Simulation summary

(001) surface of SnF4, top Sn atom (originally bonded to 6 F) carrying 1 py (py = pyridine), 1.65 nm² cell by r2SCAN+rVV10 → Bader net atomic charge (NAC) of Sn 2.77 e, Q_Bader(ligands, total) 0.32 e, outward shift of the Sn atom 0.10 Å, minimum Sn-surface bond length 2.08 Å, number of unbroken bonds between the Sn atom and the surface 5